DFT results

formula  system  method  remark  Fermi-referenced Mo 3d5/2 XPS binding energy calibrated to a single measured peak [eV]  Mo 3d5/2 BE shift from the substrate signal [eV]
bare Mo(110)  surface Mo atom (bonded to H and 10 Mo, and to 2 C of the adsorbate; 0.1 Å above the adsorbate-free surface's top heavy atom; one of 2 alike) beside the adsorbed product of the step ZnEt* → Zn* + Et* (earlier: ZnEt2 dissociates at its bond to Et), coverage 0.89 per nm²  PBEsol ΔSCF on r2SCAN+rVV10 geometries  its lab check passed, but had no case like this; the product may have lower forms  227.86  -0.03